{"formula": "spinel zinc indate", "sg": "Fd-3m", "case": "uniaxial [111] strain of +2%, laterally clamped", "xc": "LDA", "CBM effective mass [m0]": 0.15}
{"formula": "FeC2N2Te2", "sg": "C2/m", "xc": "LDA", "remark": "doubtful", "CBM effective mass [m0]": 0.43}
{"formula": "SnGeSi2O8", "sg": "Imm2", "case": "uniaxial [010] strain of +1.5%, laterally clamped", "xc": "r2SCAN", "CBM effective mass [m0]": 0.32}
{"formula": "NbBiLi2O6", "sg": "R3", "xc": "PBE", "CBM effective mass [m0]": 0.77}